Task: estimate the rev-vdW-DF2 result for a single Cl-for-Pt substitution 4.0 Å under the terminating Si plane of PtSi(011) (axes b < a < c, Cl relaxes off the site) (remark: metastable, as a structure with a displaced host atom lies lower).
Answer: Cl z-coordinate relative to the top atoms of the clean slab (positive towards vacuum) -4.50 Å, off-center displacement of Cl 0.84 Å, distance from the chlorine atom to its nearest silicon neighbor 2.18 Å, partial charge on Cl from Bader analysis -0.84 e and maximum relaxation distance of any host atom 0.77 Å

Task: estimate the harmonic transition-state theory on r2SCAN+rVV10//rev-vdW-DF2 result for the reaction MoCp2(NH)* + H* → MoCp(NH)* + CpH* on Mo/N-terminated β-Mo2N(001) (remark: the same calculation in rev-vdW-DF2 missed its lab check on barriers; a lower path, on which other bonds change too, may exist).
Answer: log10 of the reverse reaction rate per site in s⁻¹ at unit coverages and 300 °C -7.9

Q: What does r2SCAN with a full core hole give for the O atom (of those within 4 Å) whose 1s level changes most at an O vacancy (charge 0) in InGaZnO4 in a low-density amorphous state at 5.53 g/cm³ (remark: such values missed their lab check; a learned potential made the glass; some sites may ionize in a larger cell; some sites include a lasting rearrangement of the glass)?
A: The ⟨ΔE_centroid⟩ (O K-edge XAS, same atom with defect minus without, mean over 16 sites) is 0.05 eV, the shift in the center of gravity of the O K-edge absorption spectrum relative to the same atom in the defect-free structure, lowest value among 16 sites is -0.21 eV, the shift in the centre of gravity of the O K-edge absorption with respect to the same atom in the absence of the defect, maximum across 16 sites is 0.31 eV, the 1σ width of the distribution of O K-edge absorption centroid shifts over 16 sites is 0.16 eV, the shift of the intensity-weighted mean energy of the oxygen K-edge absorption from the same atom's defect-free value, averaged across the 3 sites where the absorber is bound to 2 Ga and 1 Zn is 0.06 eV and the shift of the centroid of the O K-edge absorption (relative to the same atom without the defect, mean over the 5 sites where it's bonded to 1 In, 1 Ga and 1 Zn) is -0.02 eV.

Task: estimate the rev-vdW-DF2//r2SCAN+rVV10 result for the reaction Hf(NMe2)3* + F* → Hf vacancy + HfF(NMe2)3(g) at a top Hf atom (originally bonded to already come out onto the surface, 6.3 Å from its site, and has 6 F) on F-terminated m-HfO2(-111) (18.3 F nm⁻²) (in a rebuilt form of the surface, 1.31 nm² cell) (remark: not checked against measurements; the surface has many rebuilt forms, and lower ones may exist; the surface is metastable, as it has a lower form).
Answer: E_des(etch product) 2.51 eV

Task: estimate the r2SCAN+rVV10 result for the reaction NH2* → NH* + H* (decomposition of an adsorbed fragment; the group's H moves to a surface C atom that is two bonds from its site) at two neighbouring atoms of a step's edge (C-NH2 and bare C) on stepped (0001) surface of 4H-SiC (bilayer step height), all other surface sites capped by H (2.62 nm² cell) (remark: this method missed its lab check on barriers; the reference surface relaxed to a lower form).
Answer: barrier height 1.20 eV and activation energy for the back reaction 1.56 eV

Task: estimate the r2SCAN result for a Zn atom (bonded to 4 O; to 5 O without the defect; 2.79 Å from the defect) at an O vacancy (charge +2; the missing O was bonded to 2 In and 1 Zn; nearest metals In at 2.3 Å, In at 2.4 Å, Zn at 2.8 Å, In at 2.8 Å and In at 3.1 Å) in amorphous In-Ga-Zn-O (In:Ga:Zn = 2:1:2) (remark: such values missed their lab check; a learned potential made the glass).
Answer: zinc-67 quadrupolar coupling C_Q 43.7 MHz and EFG tensor asymmetry 0.26

Task: estimate the RPBE on r2SCAN+rVV10 geometries result for Al single atom on freestanding 1H-MoS2 (monolayer) with a 21.8° tilt grain boundary of 5-7 dislocation cores and Mo-Mo bonds (remark: the same calculation in r2SCAN+rVV10 missed its lab check; the top is a crossing of two electronic states).
Answer: ETS (through-sheet penetration, free atom = 0) -2.69 eV and energy of the penetration transition state referenced to the adatom on the pristine sheet -1.70 eV

Q: What does harmonic transition-state theory on r2SCAN+rVV10//rev-vdW-DF2 give for the reaction between surface-bound Ta(NH2)I2 and one hydrogen adatom to give Ta(NH2)I and HI, both adsorbed, on the N-terminated (10-11) face of epsilon-phase TaN (remark: the same calculation in rev-vdW-DF2 missed its lab check on barriers; a much lower path may exist; no saddle, and the path may rise further)?
A: The log10 of the site-normalized forward rate constant in s⁻¹ at unit coverages, 200 °C is -18.5, the log10 of the site-normalized forward rate constant in s⁻¹ at unit coverages, 300 °C is -13.0, the log10 of the site-normalized forward rate constant in s⁻¹ at unit coverages, 400 °C is -9.1 and the log10 of the reverse reaction rate per site in s⁻¹ at unit coverages and 300 °C is 4.7.

Task: estimate the ωB97M-V/C-PCM//B3LYP-D4 result for aqueous Si–N hydrolysis of the Si(OH)2F-NHSiH3 cluster model of SiN_x with water as the attacking species (3 further explicit waters, in pure water, associative path) (remark: this method missed its lab check; in ωB97M-V/SMD it lies below a neighboring minimum, so is no barrier from that side).
Answer: Gibbs energy ΔG of transition state 2 (transfer of hydrogen) relative to the infinitely separated reactants at 25 °C 48.5 kJ mol⁻¹

Q: What does r2SCAN give for a Zn atom (bonded to 3 O; 3.09 Å from the defect) at an O vacancy holding one H (charge -1; as H on metal; the missing O was bonded to 1 In, 1 Ga and 2 Zn; nearest metals Zn at 2.1 Å, In at 2.3 Å, Zn at 2.3 Å, Ga at 2.5 Å and Ga at 3.4 Å) in amorphous In-Ga-Zn-O (In:Ga:Zn = 1:1:2) (remark: such values missed their lab check; a learned potential made the glass; metals trap two of the electrons, and in HSE06 such forms are almost never as stable as charge +1; includes a lasting rearrangement of the glass)?
A: The zinc-67 quadrupolar coupling C_Q is 53.3 MHz and the EFG tensor asymmetry is 0.29.

Q: What does r2SCAN with HSE06 band edges give for the Cu_i defect in tetragonal ZrO2 (with the pure elements as reservoirs) (remark: a lower state may be missing; not checked against measurements)?
A: The defect formation energy at mid-gap is 2.85 eV and the thermodynamically stable charge state at EF = E_VBM + Eg/2 is 1 e.

Q: What does r2SCAN ΔSCF on r2SCAN+rVV10 geometries give for a surface F atom (bonded to 2 Hf; 0.4 Å below the adsorbate-free surface's top heavy atom; one of 2 alike) beside intact adsorbed aniline on fluorinated m-HfO2(-111) at a coverage of 18.3 F atoms nm⁻² (coverage 0.76 per nm²) (remark: its lab check passed, but had no case like this; the surface is metastable, as it has a lower form; a bond of the surface opens)?
A: The F 1s binding energy (referenced to the vacuum level of the adsorbate-free surface, calibrated to one measured line) is 692.14 eV.

Q: What does rev-vdW-DF2 give for HCHO on Rh(211)?
A: The minimum adsorbate–surface C–Rh distance is 2.09 Å, the minimum adsorbate–surface O–Rh distance is 1.97 Å, the internal C-H bond length of the adsorbate is 1.11 Å and the internal C-O bond length of the adsorbate is 1.34 Å.

Task: estimate the B3LYP-D4/C-PCM result for the first transition state in the aqueous cleavage of the Si-N bond of Si(OSiH3)3-NHSiH3 (a cluster model of silicon oxynitride) by HF with H3O⁺ (3 further explicit waters, etchant at 1 mol/L, its parts already together, associative path; at this point: Si-F forms and 2 H transfers).
Answer: silicon–nitrogen separation along the bond to the leaving group 1.852 Å, unsigned wavenumber of the imaginary mode 209 cm^-1, forming Si–F bond distance 2.339 Å and angle between the forming bond and the leaving-group bond 179 °

Q: What does rev-vdW-DF2 give for H loss from CH3NH2* to give CH3NH* and H* on Si-terminated C49-TiSi2(021) (a axis shortest, b axis longest)?
A: The TS N···H distance (bond cleavage) is 1.34 Å, the absolute value of the transition-state imaginary frequency, frozen slab is 1184 cm^-1, the q_ads(TS), net Bader charge is -0.43 e and the zero-point energy contribution to the forward activation barrier is -0.18 eV.

Q: What does PBEsol on r2SCAN geometries give for the model's 2 Hf atoms bonded to six O in the monoclinic HfO2(010) in a stack of monoclinic HfO2(010) between Mo(110) electrodes (remark: atoms' shifts narrowly missed their lab check; one small model of the interface; the shift's zero is unsure by a few tenths of an eV; the frozen core made Hf's shifts 21% too large in test molecules)?
A: The mean initial-state Hf 4f binding energy relative to its average 3 to 5.5 Å from the metal electrode in (010)-oriented monoclinic HfO2 is -0.48 eV, the min ΔE_init(Hf 4f) relative to the mean binding energy 3–5.5 Å from the metal in monoclinic HfO2(010) is -0.68 eV and the max ΔBE_initial(Hf 4f) vs. the m-HfO2(010) average at 3–5.5 Å from the metal is -0.28 eV.

Task: estimate the PBEsol result for Cr migration by the interstitial mechanism in wurtzite AlN (P63mc) (path: the lowest for long-range travel within one plane, charge +3) (remark: not checked against measurements).
Answer: Em 2.23 eV

Task: estimate the r2SCAN ΔSCF on r2SCAN+rVV10 geometries result for a surface Ru atom (bonded to 9 Ru, and to Cl and Si of the adsorbate; level with the adsorbate-free surface's top heavy atom) beside intact adsorbed SiCl2 on clean Ru(0001) surface (coverage 0.99 per nm²) (remark: its lab check passed, but had no case like this; at best metastable, as a reacted form is lower).
Answer: BE(Ru 3d5/2) relative to the Fermi edge with single-line experimental calibration 279.76 eV, Ru 3d5/2 binding energy shift relative to the substrate peak -0.24 eV, initial-state contribution to the Ru 3d5/2 core-level shift relative to the substrate peak -0.19 eV and final-state component of the Ru 3d5/2 CLS (referenced to the substrate line) -0.05 eV

Q: What does r2SCAN give for an O atom (neighbours Ga at 1.95 Å (which has 4 O), In at 2.11 Å (5 O), In at 2.21 Å (5 O), In at 2.35 Å (6 O); 2.15 Å from the defect) at an O vacancy (charge +1; the missing O was bonded to 4 In; nearest metals In at 2.1 Å, In at 2.2 Å, In at 2.4 Å, In at 2.5 Å and Ga at 3.4 Å) in amorphous In-Ga mixed oxide with a molar In-to-Ga ratio of 2:1 (remark: not checked against measurements; a learned potential made the glass; it may ionize in a larger cell; this form is never the stable one in HSE06)?
A: The ¹⁷O isotropic hyperfine coupling constant is -68.7 MHz, the principal ¹⁷O HFCC (smallest in magnitude) is -62.0 MHz, the ¹⁷O hyperfine principal value (intermediate in magnitude) is -62.8 MHz and the ¹⁷O hyperfine coupling Azz (largest-magnitude principal value) is -81.3 MHz.

Q: What does r2SCAN+rVV10 give for an N atom (bonded to 2 H, and to 2 Cu of the surface) of intact adsorbed NH2 on clean Cu(111) surface (coverage 1.14 per nm²)?
A: The N-H bond distance is 1.02 Å, the N(adsorbate)-Cu(surface) bond distance is 1.96 Å and the height h above the top non-H atom of the adsorbate-free slab is 1.6 Å.

Q: What does binary-encounter-Bethe (BEB) theory on Hartree-Fock orbitals with an ωB97M-V threshold give for gaseous ZnEt(iBu) (name: ethyl(isobutyl)zinc) (remark: not checked against measurements)?
A: The total electron-impact ionization cross section at 70 eV is 19.2 Å², the total electron-impact ionization cross section at 100 eV is 18.8 Å², the total electron-impact ionization cross section at 200 eV is 15.1 Å², the total electron-impact ionization cross section at 500 eV is 9.17 Å² and the total electron-impact ionization cross section at 1000 eV is 5.67 Å².

Task: estimate the rev-vdW-DF2 result for the α-Al2O3(0001)-supported Pd_4 cluster (bare support) (lowest form found, unreacted with the surface) (remark: the same calculation in r2SCAN+rVV10 missed its lab check; the flat form isn't level).
Answer: binding energy per atom relative to isolated adatoms (positive = bound) 0.91 eV, ΔE for detaching one adatom to infinite separation on the surface 1.84 eV, E/atom above the bulk metal 1.50 eV, per-atom atomization energy of the supported cluster, to free atoms and the bare surface 2.52 eV and energy to split into supported clusters of 2 and 2 atoms 2.27 eV

Q: What does r2SCAN give for the P_Si defect in β-Si3N4 (charge -1, Cs symmetry, atom: the defect's P, with 3 N as neighbours) (remark: further local modes may be missing)?
A: The highest local vibrational mode (LVM) frequency with only this atom allowed to move is 529 cm^-1, the middle principal Einstein frequency of the atom with the rest of the lattice held fixed is 443 cm^-1 and the Einstein-oscillator wavenumber ν̃_E for one atom vibrating along its axis of smallest force constant in an otherwise rigid lattice is 412 cm^-1.

Task: estimate the transition-state theory with Eckart tunneling on CCSD(T)//ωB97X-D3(BJ) result for the gas-phase ligand exchange In(CH3)3 + BCl3 → In(CH3)2Cl + BCl2CH3 (remark: not checked against measurements; its basis overbinds saddles with such heavy atoms, so the barrier is probably too low).
Answer: log10 rate constant (cm3 molecule-1 s-1, 100 °C, high-P limit) -17.6, log10 rate constant (cm3 molecule-1 s-1, 200 °C, high-P limit) -17.1, log10 rate constant (cm3 molecule-1 s-1, 300 °C, high-P limit) -16.7 and log10 rate constant (cm3 molecule-1 s-1, 400 °C, high-P limit) -16.4

Q: What does RPBE on r2SCAN geometries give for the W_Al defect in NiAl (Pm-3m, cubic) (remark: not checked against measurements)?
A: The solution energy of W relative to bulk W and bulk Al is 2.24 eV.

Q: What does r2SCAN+rVV10//rev-vdW-DF2 give for the sublimation 1/2 Al2(C4H7O3)2(Me)4(s) → AlC6H13O3(g) (C4H7O3 has SMILES COC(=O)C(C)[O-]) (molecular crystal, space group P21/c, 2 formula units per primitive cell, hypothetical packing copied from the Ga analogue) (remark: the same calculation in rev-vdW-DF2 missed its lab check on differences between like compounds)?
A: The electronic energy change on sublimation (no vibrational terms) is 152.4 kJ mol⁻¹ and the enthalpy of sublimation at 298 K is 145.3 kJ mol⁻¹.

Task: estimate the optB88-vdW//r2SCAN+rVV10 result for the reaction [CH3O3S]* + MoCl5 → Cl* + [CH3O3S]MoCl4* at a full inhibitor layer of methanesulfonic acid (bound by MeSO3H → CH3SO3* + ½ H2; 5.9 per nm²) on clean Mo(110) surface (1.54 nm² cell) (remark: not checked against measurements).
Answer: reaction energy from the separated reactants to the adsorbed products -0.15 eV

Q: What does LAK + Boltzmann transport with a constant relaxation time give for ZrIn3 (I4/mmm, tetragonal) (r2SCAN structure) (remark: the same calculation in r2SCAN missed its lab check on Hall coefficients for a constant mean free path; so anisotropic that a polycrystal's value can lie far from the mean)?
A: The ordinary RH at 295 K (H ∥ a, low-field limit, negative if electron-like) is -5.30 ×10⁻¹⁰ m³/C, the low-field ordinary Hall coeff. (295 K, B ∥ c, n-type negative) is -2.55 ×10⁻¹⁰ m³/C and the ordinary Hall effect (OHE) coefficient averaged over orientations at 295 K (weak field, negative for electrons) is -4.38 ×10⁻¹⁰ m³/C.

Task: estimate the r2SCAN ΔSCF result for an O atom (of a hydroxyl; neighbours Ga at 1.91 Å (which has 4 O), Ga at 2.02 Å (4 O); H at 0.975 Å; 0.97 Å from the defect) at an O vacancy holding two H (charge +2; as one H on metal and a hydroxyl; the missing O was bonded to 3 Ga; nearest metals Ga at 1.6 Å, Ga at 2.0 Å, Ga at 2.7 Å, Ga at 3.4 Å and Ga at 3.4 Å) in amorphous Ga-Zn mixed oxide with a molar Ga-to-Zn ratio of 2:1 (remark: a learned potential made the glass; includes a lasting rearrangement of the glass; without the cell's charged background, about 0.2 eV higher per unit of positive charge).
Answer: ΔEB(O 1s) with respect to the pristine-film O average 1.76 eV

Q: What does LAK + defect scattering theory give for the Ta_Au defect in Au (Fm-3m, cubic)?
A: The Δρ0/c in the dilute limit is 14.5 μΩ cm per at.%.

Task: estimate the r2SCAN result for diffusion of the Al vacancy along the (101)[010] symmetric tilt grain boundary in θ-CuAl2 (remark: not checked against measurements; a lower structure of the clean boundary exists).
Answer: segregation energy of the defect from the CuAl2 lattice interior (negative = trapped at the boundary) -0.50 eV

Q: What does LAK + Boltzmann transport give for Pnma Rh2Si(010) under a thin melt-quenched TiN layer (layer of 45 atoms per nm², mean of 2 samples, 80 Å² surface cell) (remark: the same calculation in r2SCAN missed its lab check on pure metals; a learned potential made the layer; so thin a layer can crystallize, which makes the result depend on the cell; a wider cell would probably scatter more)?
A: The 1 - p (0 for a specular surface) is 0.693, the ⟨Δρ·d⟩ per surface, average over current directions, thick film is 16.60 μΩ cm nm, the dρ/d(1/t) per surface in the thick-film limit, J ∥ [100] is 22.28 μΩ cm nm and the dρ/d(1/t) per surface in the thick-film limit, J ∥ [001] is 10.91 μΩ cm nm.